First-principles data

Calculations on Te on P's site in InAlP2 in P-4m2 (with the pure elements as reservoirs) with r²SCAN with HSE06 band edges (remark: not converged with the cell's size; not checked against measurements) yield a formation energy with Fermi level in mid gap of 0.54 eV and a most stable charge with Fermi level in mid gap of 1 e.